Calculated properties

crystal  system  functional  remark  result
outward migration of oxygen at the Ru(10-15) stepped surface  the most weakly bound atom of an adsorbed layer of 14.8 O atoms/nm² (15 per cell), with the others left on the surface, from its most stable site 2.15 to 4.3 Å deep to that up to 2.15 Å deep  r2SCAN+rVV10 on rescaled rev-vdW-DF2 geometries  not checked against measurements  overall barrier (without zero-point energy) 1.54 eV
fluorinated α-Al2O3(0001) with 15.3 F/nm²  ligand transfer F* + TiCl4 → Cl* + TiFCl3, which hands Cl to a top Al atom (originally bonded to 3 O and 3 F; already with 2 Cl in place of as many F), 1.37 nm² cell  ωB97M-V//r2SCAN+rVV10  r2SCAN+rVV10 missed its lab check on barriers; a higher saddle may lie on the way; a lower path may exist; a surface atom is also pulled from its site; the product has a lower form; the saddle may be that of another motion  overall barrier (largest rise from any state to a later one, desorption included) 2.64 eV
β-Si3N4(0001) with respective NH2 and NH surface densities of 6.0 and 6.0 nm⁻²  reaction N-SiH2(NHtBu)* + H → N-SiH2* + tBuNH2 (ligand's removal by a hydrogen atom; following N-H* + SiH2(NHtBu)2 → N-SiH2(NHtBu)* + tBuNH2; the grafted Si is bonded to one NH of the surface), 1.50 nm² cell  r2SCAN+rVV10  not checked against measurements; includes a rearrangement after desorption; the saddle covers only part of the step  overall barrier (largest rise from any state to a later one, desorption included) 0.44 eV
surface-fluorinated β-Ga2O3(010), 11.6 F nm⁻²  ligand transfer F* + AlH(CH3)2 → H* + AlF(CH3)2, which hands H to a top Ga atom (originally bonded to 3 F and 2 O), 1.37 nm² cell  rev-vdW-DF2//r2SCAN+rVV10  r2SCAN+rVV10 missed its lab check on barriers; a lower path may exist; a more strongly bound state lies off this path; the surface is metastable, as it has a lower form  overall barrier (largest rise from any state to a later one, desorption included) 1.22 eV
InF3(01-12)  ligand transfer F* + SnCl4 → Cl* + SnFCl3, which hands Cl to a top In atom (originally bonded to 6 F), 1.17 nm² cell  HSE06-D3(BJ)//r2SCAN+rVV10  r2SCAN+rVV10 missed its lab check on barriers; a higher saddle may lie on the way; a lower path may exist; a more strongly bound state lies off this path; the barrier may be largely the molecule's release from another site; the saddle may be that of another motion  overall barrier (largest rise from any state to a later one, desorption included) 1.32 eV
SnO2(110) (rutile, fluorinated, F coverage 9.3 nm⁻²)  ligand transfer F* + Hhfac → hfac* + HF, which hands hfac to a top Sn atom (originally bonded to 5 O and 1 F), 1.29 nm² cell  r2SCAN+rVV10  this method missed its lab check on barriers; a lower path may exist; its electronic state is in doubt; sensitive to the slab's thickness  overall barrier (largest rise from any state to a later one, desorption included) 1.14 eV
fluorinated monoclinic HfO2(-111), with 18.3 F per nm²  ligand transfer F* + AlCl(CH3)2 → CH3* + AlFCl(CH3), which hands CH3 to a top Hf atom (originally bonded to 5 F and 3 O), 1.31 nm² cell  ωB97M-V//r2SCAN+rVV10  r2SCAN+rVV10 missed its lab check on barriers; a higher saddle may lie on the way; a more strongly bound state lies off this path; other bonds change too; the barrier may be largely the molecule's release from another site; the starting site has a lower form; the surface is metastable, as it has a lower form  overall barrier (largest rise from any state to a later one, desorption included) 1.87 eV
non-crystalline AlOF  ligand transfer F* + Zn(CH3)2 → CH3* + ZnF(CH3), which hands CH3 to a top Al atom (originally bonded to 4 F and 2 O), 1.39 nm² cell  RPBE//r2SCAN+rVV10  r2SCAN+rVV10 missed its lab check on barriers; a higher saddle may lie on the way; a lower path may exist; a more strongly bound state lies off this path; one site of one small amorphous model; the barrier may be largely the molecule's release from another site; the starting site has a lower form  overall barrier (largest rise from any state to a later one, desorption included) 1.72 eV
amorphous InGaZnO4 with an OH coverage of 6.9 nm⁻²  etch step *Zn + *OH + HF(g) → *Zn-F + H2O(g) (HF turning OH into H2O, with its F going to Zn), 1.16 nm² cell  rev-vdW-DF2//r2SCAN+rVV10  not checked against measurements; a better way to the gas may need less; one patch of a glass that a learned potential made; the saddle covers only part of the step; the surface is metastable, as it has a lower form  overall barrier (largest rise from any state to a later one, desorption included) 1.38 eV
H-terminated 4H-SiC(000-1), one H per top C atom  etch step (*Si)3CH + OH(g) → (*Si)3C• + H2O(g) (OH• taking H), 0.98 nm² cell  HSE06-D3(BJ)//r2SCAN+rVV10 with a CCSD(T) cluster correction  this method missed its lab check on barriers; no saddle was found; on the hexagonally stacked one of this polytype's two terraces; semilocal DFT tends to lower or remove radicals' barriers  overall barrier (largest rise from any state to a later one, desorption included) 0.27 eV
silanol-terminated SiO2(101) in the α-cristobalite structure, αOH = 4.9 OH/nm² (single silanols only)  reaction O-Mo(NtBu)2(NMe2)* → O-Mo(NtBu)(NMe2)(NH)* + Me2C=CH2 (alkene elimination; following O-H* + Mo(NtBu)2(NMe2)2 → O-Mo(NtBu)2(NMe2)* + HNMe2; the grafted Mo is bonded to one O of the surface), 1.63 nm² cell  rev-vdW-DF2//r2SCAN+rVV10  not checked against measurements; a lower path may exist; the path ends above the lowest product, and the step's own rise may be far lower  overall barrier (largest rise from any state to a later one, desorption included) 2.15 eV
monoclinic ZrO2(001) ALD starting surface with 7.5 bridging hydroxyls (OH) per nm²  reaction O-Hf(NMe2)3* + H2O → O-Hf(NMe2)2(OH)* + HNMe2 (co-reactant's ligand exchange; following O-H* + Hf(NMe2)4 → O-Hf(NMe2)3* + HNMe2; the grafted Hf is bonded to two O and one OH of the surface), 1.07 nm² cell  HSE06-D3(BJ)//r2SCAN+rVV10  r2SCAN+rVV10 missed its lab check on barriers; the path ends above the lowest product, and the step's own rise may be far lower  overall barrier (largest rise from any state to a later one, desorption included) 1.08 eV
S diffusion from a deeper to a shallower site at Si/Ti-terminated Ti5Si3(0001)  2.1 S atoms/nm², from its most stable site up to 2.15 Å deep to that on the surface  BEEF-vdW on rescaled rev-vdW-DF2 geometries  not checked against measurements  overall barrier (without zero-point energy) 2.66 eV
F-covered Ta(110) (3.3 F atoms per nm² on the terrace)  etch step *TaF2 + *F → TaF3(g) (the Ta is an adatom, and takes F from the terrace), 1.23 nm² cell  rev-vdW-DF2//r2SCAN+rVV10  not checked against measurements; a structure isn't fully relaxed  overall barrier (largest rise from any state to a later one, desorption included) 4.09 eV
(-111) surface of β-ZrF4  ligand transfer F* + AlCl(CH3)2 → CH3* + AlFCl(CH3), which hands CH3 to a top Zr atom (originally bonded to 6 F), 1.80 nm² cell  RPBE//r2SCAN+rVV10  r2SCAN+rVV10 missed its lab check on barriers; a higher saddle may lie on the way; a lower path may exist; a more strongly bound state lies off this path; the barrier may be largely the molecule's release from another site  overall barrier (largest rise from any state to a later one, desorption included) 1.04 eV
P diffusion into the Mo(110) surface  1.8 P atoms/nm², from its most stable site on the surface to that up to 2.15 Å deep  rev-vdW-DF2  not checked against measurements; the saddle leads to a state with a displaced host atom  overall barrier (without zero-point energy) 6.48 eV; zero-point correction to the barrier 0.01 eV; rate prefactor (300 °C) 1.9e+12 s⁻¹
surfaceward diffusion of N at C49-TiSi2(021) (Si termination)  axes a < c < b, the most weakly bound atom of an adsorbed layer of 4.9 N atoms/nm² (4 per cell), with the others left on the surface, from its most stable site 2.37 to 4.73 Å deep to that up to 2.37 Å deep  RPBE on rescaled rev-vdW-DF2 geometries  not checked against measurements; the real surface would probably be partly covered by its own adatoms; a lower minimum on the inner side makes the barrier from there higher  overall barrier (without zero-point energy) 1.31 eV
F diffusion into the Ir(111) surface  the most weakly bound atom of an adsorbed layer of 10.3 F atoms/nm² (6 per cell), with the others left on the surface, from its most stable site on the surface to that 2.15 to 4.3 Å deep  r2SCAN+rVV10 on rescaled rev-vdW-DF2 geometries  not checked against measurements; the saddle leads to a state with a displaced host atom  overall barrier (without zero-point energy) 6.26 eV